Formula	Symmetry	Theory	Result
GdSF	P4/nmm, #129	r2SCAN	mean electron effective mass 0.46 electron masses
NbNiAuAl	P4mm, #99	r2SCAN	theoretical band gap with spin-orbit coupling 0.00 eV
NpSi3	Pm-3m, #221	r2SCAN	reflectance (450 nm) 56 %; reflectance (550 nm) 68 %; reflectance (633 nm) 71 %; reflectance (650 nm) 70 %
Nb5Mo4Ni	P4/mmm	r2SCAN	resistivity times mean free path along worst axis 17.7 ×10⁻¹⁶ Ω m²
Ta4GaAl	P4/mcc	r2SCAN	volume 16.9 Å³ per atom
Ag2GeF8	C2/m, #12	r²SCAN+rVV10	mean spins with what they induce (Ag) 1 μB
VRh3Pt2	Cmmm	r2SCAN	plasma frequency 4.98 eV; rms Fermi velocity 4.18 ×10⁵ m/s; resistivity times mean free path 9.31 ×10⁻¹⁶ Ω m²; lowest plasma frequency 3.81 eV; highest plasma frequency 5.51 eV; resistivity times mean free path along best axis 8.09 ×10⁻¹⁶ Ω m²
K3YF7	Cm, #8	r2SCAN	volume 18.1 Å³ per atom